DFT results

The (110) surface of tetragonal Ba5Mg4Ag4 [I4/m, No. 87] was studied in r2SCAN, where its surface energy equals 0.42 J m⁻². The (21-30) surface of hexagonal CaTa4O11 [P6_322, No. 182] was studied in r2SCAN+rVV10, where its surface energy equals 1.46 J m⁻². The (001) surface of orthorhombic Hf4CdZn [Cmmm, No. 65] was studied in r2SCAN, where its surface energy equals 1.96 J m⁻². The (10-14) surface of alpha-LiAlO2 [R-3m, No. 166] was studied in r2SCAN, where its surface energy equals 1.12 J m⁻². Within r2SCAN, the (11-20) surface of rhombohedral Co4GaGe3 [R3, No. 146] is found to have a surface energy of 1.40 J m⁻². The (321) surface of cubic Y12Ni6Cd [Im-3, No. 204] was studied in r2SCAN, where its surface energy equals 1.17 J m⁻². Within r2SCAN+rVV10, the (001) surface of orthorhombic PdS2 [Pbca, No. 61] is found to have a surface energy of 0.23 J m⁻². The (010) surface of triclinic DyMoO4Br [P-1, No. 2] was studied in r2SCAN, where its surface energy equals 0.42 J m⁻². Within r2SCAN+U, the (210) surface of tetragonal CeNiTeO6 [P4_2nm, No. 102] (remark: may be polar) is found to have a surface energy of 1.13 J m⁻². Within r2SCAN, the (100) surface of ZrPd6Zn [P4/mmm] is found to have a surface energy of 1.61 J m⁻². The (110) surface of Cu2InGaTe4 [I-4] was studied in r2SCAN, where its surface energy equals 0.36 J m⁻². Within r2SCAN+rVV10, the (011) surface of orthorhombic Hf2Sn [Pnma, No. 62] is found to have a surface energy of 1.83 J m⁻². Within r2SCAN+rVV10, the (001) surface of InTi3Se6 [Cm] is found to have a surface energy of 0.19 J m⁻². Within r2SCAN+rVV10, the (0001) surface of icosahedral boron arsenide (B6As) (remark: may be polar) is found to have a surface energy of 3.10 J m⁻². Within r2SCAN, the (12-32) surface of rhombohedral LiAg6F12 [R-3, No. 148] is found to have a surface energy of 0.31 J m⁻². The (113) surface of tetragonal Pt5InP [P4/mmm, No. 123] was studied in r2SCAN, where its surface energy equals 1.51 J m⁻².